| Crystal | Symmetry | Case | Theory | Remark | Result |
|---|---|---|---|---|---|
| Sc2LaAlO6 | R3 | - | DFT-PBE | - | average volume per atom 12.3 Å3/atom |
| ordered WS0.5Se1.5 | P3m1 | -1.2% equibiaxial strain in (0001) | rev-vdW-DF2 | - | average volume per atom 19.5 Å3/atom |
| Mg3Cu2P2S | P4/mmm | - | r2SCAN+D4 | doubtful: it includes the strain energy of another functional's geometry | formation energy from the elements -0.67 eV/atom |
| MgAgAs-type LuAuSn | - | under 1 GPa pressure | DFT-r2SCAN | - | wavenumber of the lowest-lying optical phonon at the Brillouin zone centre (negative if imaginary) 134.3 cm^-1 |